Calculated properties

compound  space group  theory  result  measured
fcc gold  -  r²SCAN+D3(BJ)  electronic DOS in a window of about ±0.2 eV centered on the Fermi energy 0.268 states/eV per atom; mean magnitude of the group velocity on the Fermi surface 14.30 10⁵ m/s  -
ordered Mg0.25Cd0.75Se  P-4m2  HSE12  calculated band gap 2.2 eV  -
rhombohedral bismuth ferrite  R3c  r²SCAN  maximum local spin moment 3.881 μ_B  ordered moment = 3.7 μB (perovskite, for Fe, neutron diffraction)
silver antimonide (AgSb)  Cmcm  LDA  electronic DOS in a window of about ±0.2 eV centered on the Fermi energy 0.445 states/eV per atom; mean magnitude of the group velocity on the Fermi surface 9.614 10⁵ m/s  -